First-principles data

According to TM, Ga-site Al (Al_Ga) (5-fold site) in LaZnGa3 (I4mm) (1/15 substitution) has a mean density of states in a window of roughly ±0.4 eV centred on E_F of 0.272 states/eV per atom. According to PBEsol+D3(BJ), a neutral Ba vacancy in Ba3Ca3As2P4 (P-62m) (36-atom cell) has a calculated highest occupied to lowest unoccupied eigenvalue gap of 0.000 eV. According to HSE06, the (100) face of Sc2Pd2Sn (P4/mbm) (11.2 Å slab) has a work function φ of 3.3 eV. According to BLYP, a neutral Cu vacancy (V_Cu) (site 3 of 3) in AgCu7 (Cmmm) (simulation box of 32 atoms) has a mean density of states in a window of roughly ±0.4 eV centred on E_F of 0.284 states/eV per atom. At the PBEsol level, a neutral Al vacancy (V_Al) in Ti3MoAl2 (P-3m1) (54-atom simulation cell, with respect to the elemental phases) shows an E_form of 2.6 eV. At the rev-vdW-DF2 level, a neutral Ge vacancy (V_Ge) in LaAgAl4Ge2 (R-3m) (32-atom simulation cell, with respect to the elemental phases) (remark: doubtful: it includes the strain energy of another functional's geometry) shows an E_form of 1.5 eV. At the SOGGA level, Ir-site Cu (Cu_Ir) in Mg5IrPd4 (P4/mmm) (1/4 substitution) (remark: doubtful: it includes the strain energy of another functional's geometry) shows a ΔE_sub of 0.1 eV. At the PBEsol level, the (11-20) face of ZrNb2CrC4 (R3m) (7.9 Å slab) shows a mean NN distance of 2.012 Å, an extent of the slab's atomic coordinates along the surface normal of 6.426 Å and a separation of the closest pair of atoms of 1.549 Å. According to r2SCAN, a neutral H interstitial in La2Au6Al (P-3m1) (27-atom cell) has a largest host-atom relaxation distance of 0.237 Å. According to r2SCAN+D3(BJ)-ATM, the (110) face of PdAu2Sn4 (C2/m) (11.7 Å slab) has a work function φ of 4.4 eV. At the r2SCAN+SOC level, the (001) face of IrRh2 (I41/amd) (5.7 Å slab) shows a mean density of states in a window of roughly ±0.2 eV centred on E_F of 1.419 states/eV per atom. At the HSE06 level, Zn-site Al (Al_Zn) in MgZnSe2 (Pmn21) (doped with 25% aluminum) shows a calculated max. energy gap near E_F of 2.590 eV and a calculated highest occupied to lowest unoccupied eigenvalue gap of 0.000 eV.